crystal	system	method	remark	calculated bandgap energy [eV]
Sn3Se5S	atomically thin sheet, in-plane εxx = εyy = +2%	HSE	doubtful: the k-points may have missed a band edge, or a crossing of bands	1.73